Computed values

At the LDA level, a neutral N interstitial in Ir2InO6 in P-31m (27-atom cell) shows an average DOS within approximately ±0.4 eV of the Fermi level of 0.586 states/eV per atom, a spin polarization near E_F of -3.17 %, a total spin moment per cell of 1.173 μB and a maximum local spin moment of 0.251 μB.
At the r2SCAN level, Ca2Pd6Ga in C2/m shows an average DOS within approximately ±0.4 eV of the Fermi level of 0.350 states/eV per atom, an arithmetic mean of the Voigt and Reuss shear moduli of 35.40 GPa, an E_Hill of 95.85 GPa, a polycrystalline Poisson's ratio ν (Hill average) of 0.354, a longitudinal sound velocity v_l (polycrystalline) of 4.406 km s⁻¹ and a transverse acoustic velocity v_T in polycrystalline form of 2.096 km s⁻¹.
According to PBEsol, the neutral Y self-interstitial (Y_{i}) in Y2Au2In in P4/mbm, No. 127 (30-atom host supercell) has an average DOS within approximately ±0.4 eV of the Fermi level of 0.579 states/eV per atom.
According to OFR2, a neutral Ir-on-Ta antisite defect (Ir_{Ta}) in ZrTa2Ir9 in P4/mmm, No. 123 (24-atom host supercell) has an average DOS within approximately ±0.4 eV of the Fermi level of 0.642 states/eV per atom.
According to rVV10, NbMoS3Se in Cm has an average DOS within approximately ±0.4 eV of the Fermi level of 0.420 states/eV per atom, a spin polarization near E_F of 0.72 % and a maximum local spin moment of 0.167 μB.
At the r²SCAN+D3(BJ) level, a substitutional C impurity at the N site (C_{N}) (next to 2 Ti and 4 Zr) in HfZr4TiN6 in Pm, No. 6 (1 out of 12) shows an average DOS within approximately ±0.4 eV of the Fermi level of 0.322 states/eV per atom.
At the PBEsol level, Ca2HfPt7P3 in I-4m2, No. 119 shows an average DOS within approximately ±0.4 eV of the Fermi level of 0.334 states/eV per atom.
According to WC, CuPd4O8 in R3m, No. 160 has an average DOS within approximately ±0.4 eV of the Fermi level of 0.514 states/eV per atom and a maximum local spin moment of 0.000 μB.
According to r2SCAN, a substitutional Ti impurity at the vanadium site (Ti_{V}) in TaNb4VN6 in R3, No. 146 (1 out of 4) has an average DOS within approximately ±0.4 eV of the Fermi level of 0.239 states/eV per atom.
According to MS-PBEl, a substitutional Al impurity at the Pt site (Al_{Pt}) in PtTe in R-3m, No. 166 (1 out of 14) has an average DOS within approximately ±0.4 eV of the Fermi level of 0.464 states/eV per atom.
According to vdW-DF-cx, TiGa2 in I41/amd has an average DOS within approximately ±0.4 eV of the Fermi level of 0.420 states/eV per atom.
According to r²SCAN+SOC, Pb substituting for Si (site 2 of 3) in a sheet of Ge2Si3C5 (1 in 12) has an average DOS within approximately ±0.4 eV of the Fermi level of 0.115 states/eV per atom.